Simulation summary

TiGeNOF9 (P212121); r2SCAN; volume 14 Å³ per atom
MoGe (#129), NM calculation; r²SCAN+rVV10; volume 15 Å³ per atom
Zr6Ta2NbC2N7 (R-3m); r2SCAN; net magnetic moment 0.0 μB per atom
Sc₂MnCo₃ (#194), (101̄3) facet; r²SCAN+rVV10; surface energy 2.2 J/m²